{"compound": "As vacancy near the interface of Al2O3 on cation-terminated In0.5Ga0.5As(001)", "system": "depth 7.9 Å in In0.5Ga0.5As from interface 1, upper cation-terminated In0.5Ga0.5As(001)/Al2O3 interface", "method": "r²SCAN", "remark": "one site in one model; one charge is only metastable; the defect moves or rebonds away from this site; the same calculation in HSE06 missed its lab check", "Et − Ev (-1/-3), In0.5Ga0.5As [eV]": 0.82, "Et − Ev (-2/-3), In0.5Ga0.5As [eV]": 0.79}